Calculated properties

r2SCAN gives Fe3Al8 in Cmcm, No. 63 a calculated density of 4.18 g/cc, a cohesive energy of 4.10 eV atom⁻¹ and a total density of states (TDOS) at EF of 0.233 per eV per atom.